DD-PBE0 on HSE06 geometries predicts that a substitutional Sc impurity at the Hf site complexed with a substitutional Mg impurity at the Hf site in HfO<sub>2</sub> (Pca2<sub>1</sub>) (charge 0, spin 1/2, about C1 symmetry, nucleus: Sc with 6 O at 2.02 to 2.26 Å, part of the defect, 4.17 Å from the atom with the most spin) (remark: a lower, rearranged state exists; the electron may be partly the host's own) has a N↑ − N↓ in the atom's Voronoi cell of 0.000 electrons.

DD-PBE0 on HSE06 geometries gives Pt on Si's site next to Sb on Si's site in diamond cubic Si (Fd-3m) (charge 0, spin 1/2, about Cs symmetry, nucleus: Si with 4 Si at 2.35 to 2.37 Å, 5.94 Å from the atom with the most spin, mean of 2 alike) a N↑ − N↓ in the atom's Voronoi cell of 0.022 electrons.

DD-PBE0 on HSE06 geometries predicts that a substitutional Hf impurity at the Si site complexed with a substitutional C impurity at the Si site in β-Si<sub>3</sub>N<sub>4</sub> (charge +1, spin 1/2, about C1 symmetry, nucleus: Si with 4 N at 1.73 Å, 1.73 Å from the atom with the most spin) has a N↑ − N↓ in the atom's Voronoi cell of 0.008 electrons.

HSE06 hybrid DFT predicts that a substitutional Hf impurity at the Ga site in zincblende GaP (charge -1, spin 1, about C3v symmetry, nucleus: Ga with 4 P at 2.34 to 2.37 Å, 3.89 Å from the atom with the most spin, mean of 6 alike) has a N↑ − N↓ in the atom's Voronoi cell of 0.031 electrons, a spin-up minus spin-down s occupation in the atom's PAW sphere of 0.019 electrons, a PAW-sphere p spin population of the atom of 0.010 electrons and an atomic d spin population ρ<sub>d</sub> (PAW sphere) of 0.001 electrons.

PBEsol on HSE06 geometries gives a substitutional Ni impurity at the Mg site in MgO (Fm-3m) (charge 0, spin 1, about Oh symmetry, nucleus: Ni with 6 O at 2.11 Å, part of the defect and with the most spin) a N↑ − N↓ in the atom's Voronoi cell of 1.541 electrons.

HSE06 hybrid DFT gives Zr at a substitutional site in cubic diamond (C) (charge -1, spin 1/2, about D2d symmetry, nucleus: Zr with 12 C at 1.93 to 2.60 Å, part of the defect and with the most spin) a N↑ − N↓ in the atom's Voronoi cell of 0.493 electrons, a spin-up minus spin-down s occupation in the atom's PAW sphere of 0.036 electrons, a PAW-sphere p spin population of the atom of -0.004 electrons and an atomic d spin population ρ<sub>d</sub> (PAW sphere) of 0.401 electrons.

HSE06 hybrid DFT predicts that Co on Zr's site in monoclinic ZrO2 (P21/c) (charge +1, spin 2, about C1 symmetry, nucleus: Zr with 7 O at 2.04 to 2.28 Å, 3.15 Å from the atom with the most spin) (remark: a lower, rearranged state exists; the ground state is unsure) has a N↑ − N↓ in the atom's Voronoi cell of 0.000 electrons, a spin-up minus spin-down s occupation in the atom's PAW sphere of 0.001 electrons and an atomic d spin population ρ<sub>d</sub> (PAW sphere) of -0.001 electrons.

HSE06 hybrid DFT gives interstitial H complexed with a substitutional Ga impurity at the Si site in 4H-SiC (4H polytype, charge -1, spin 1/2, on the quasi-cubic site of Si, about Cs symmetry, nucleus: Si with 4 C at 1.85 to 1.90 Å, 3.9 Å from the atom with the most spin, mean of 2 alike) (remark: this charge is never the stable one) a N↑ − N↓ in the atom's Voronoi cell of 0.019 electrons, a spin-up minus spin-down s occupation in the atom's PAW sphere of 0.004 electrons, a PAW-sphere p spin population of the atom of 0.011 electrons and an atomic d spin population ρ<sub>d</sub> (PAW sphere) of 0.001 electrons.